DFT results

Ta2Ag3 in I4/mmm
functional: OFR2
formation energy: 0.30 eV/atom

Zr5Se3S in Cm
functional: optPBE-vdW
formation energy: -1.21 eV/atom

Hf6InGaN in F-43m
functional: PET-OMat-S (machine-learned potential)
formation energy: -0.53 eV/atom

In5P2As2Sb in C2
functional: DFT (PBEsol)
formation energy: -0.16 eV/atom

Sn3Ge in I-42d
functional: rMS-RPBEl
formation energy: 0.07 eV/atom

YNbIr2Sb2 in Pmn2_1
functional: BLYP
remark: doubtful: it includes the strain energy of another functional's geometry
formation energy: -0.73 eV/atom

Co2Pt2PdMn2Ni in C2/m
functional: DFT (r2SCAN)
formation energy: -0.30 eV/atom

Y3TiO in Pm-3m
functional: DFT (r2SCAN)
formation energy: -1.19 eV/atom